First-principles data

Compound	Space group	System	Functional	Result
orthorhombic Au3Cs2	Immm, No. 71	-	r2SCAN+rVV10	computed band gap 0.00 eV
orthorhombic Al2InSb3	Imm2, No. 44	-	full matrix elements in PBEsol, on HSE06's bands	hole mobility from full matrix elements 550 cm²/(V s)
rhombohedral Pt3ZnO7	R-3, No. 148	temperature: 300	r²SCAN	lattice thermal conductivity along c at 300 K by the Boltzmann equation in r2SCAN 7.78 W/(m K)
RbInSe2	I4/mcm	-	r2SCAN+rVV10	formation energy -1.11 eV/atom
AgCu3O2	R-3m	(01-15) surface	r2SCAN+U	surface energy 0.63 J/m2
orthorhombic Sr2TeO5	Pna21, No. 33	temperature: 300	Boltzmann equation in PET-MAD, on a structure that the potential relaxed and DFT didn't	mean lattice thermal conductivity at 300 K by the Boltzmann equation in a learned potential 0.91 W/(m K); mean lattice thermal conductivity with one isotope of each element at 300 K by the Boltzmann equation in a learned potential 0.91 W/(m K); mean width of the phonons, as a share of their frequency, at 300 K by the Boltzmann equation in a learned potential 6.16 %; share of the lattice thermal conductivity that is tunnelling between modes at 300 K by the Boltzmann equation in a learned potential 50.23 %; share of the heat-carrying phonons' scattering that is by four-phonon collisions at 300 K by the Boltzmann equation in a learned potential 18.2 %; free path beyond which half of the heat is carried at 300 K by the Boltzmann equation in a learned potential 2.4 nm
rhombohedral Ti2CO	R-3m, No. 166	spin-orbit: if heavy	r²SCAN	phonon-limited resistivity at 300 K along the best direction in r2SCAN, with any correction for spin-orbit coupling 11.82 μΩ cm; ratio of the highest to the lowest resistivity by direction in r2SCAN, with any correction for spin-orbit coupling 3.44; phonon-limited resistivity at 77 K by Ziman's formula in r2SCAN, with any correction for spin-orbit coupling 0.81 μΩ cm; rise of the phonon-limited resistivity with temperature at 300 K 0.455 % per K; Drude lifetime of the electrons at 300 K in r2SCAN, with any correction for spin-orbit coupling 9.6 fs; plasma energy in r2SCAN, with any correction for spin-orbit coupling 5.74 eV
TiVAl4B12	P6/mmm	-	r²SCAN	magnetic moment 0.00 μB/atom